Al1 Ga1 S1 Se2 (No. 9) | DFT-PBEsol | calculated smallest direct gap 2.059 eV
Sb1 Ti3 (No. 221), (111) face, 4.7 Å thin film | DFT-r2SCAN | nearest-neighbor distance averaged over all atoms 2.761 Å | z_max − z_min of the slab's atomic positions 2.967 Å | shortest interatomic contact 2.693 Å
Ti2CdC MAX phase, neutral vacant titanium site, supercell size: 32 atoms, reference: pure elements | DFT-r2SCAN | energy of formation 4.5 eV
As2 Te2 Ti1 Zr1 (No. 44) | HISS | D(E) averaged from about 0.2 eV below to about 0.2 eV above EF 0.074 states/eV per atom
Mo5 Pt10 Ta1 (No. 71) | DFT-PBEsol | formation energy -0.3 eV atom⁻¹
beta-GaS (P63/mmc), Fe substituting for Ga, 1 in 16 | r2SCAN+rVV10 | net μ_spin per cell 5 μB | largest local magnetic moment (spin contribution) 3.614 μB
Ni1 O6 Pt1 Sr2 (No. 148), palladium incorporated on the nickel sublattice, 1 out of 4 | mBEEF | calculated occupied-unoccupied gap 0.097 eV
C8 Nb1 Ta4 V3 (No. 25), germanium incorporated on the carbon sublattice (site 4 of 6), 1 out of 16 | DFT-HSE06 | substitution energy E_sub 4.2 eV
Al3 Ta5 (No. 65), silicon incorporated on the aluminum sublattice (next to 4 Al and 8 Ta), 1 out of 12 | DFT-PBEsol | D(E) averaged from about 0.4 eV below to about 0.4 eV above EF 0.581 states/eV per atom
LiTlZnSe2 (P3m1), Sb substituting for Se (next to 1 Li and 3 Zn), 1 in 12 | DD-r2SCANH | calculated widest gap in the density of states around EF 1.034 eV | calculated occupied-unoccupied gap 0.000 eV
β-strontium aluminate (No. 173), nitrogen incorporated on the oxygen sublattice (site 2 of 4), 1 out of 24 | DFT-PBEsol | net μ_spin per cell 1 μB | largest local magnetic moment (spin contribution) 0.598 μB
ordered Sr0.5Ca0.5Te2 (No. 125) | DFT-PBEsol | atomic volume 32 Å³/atom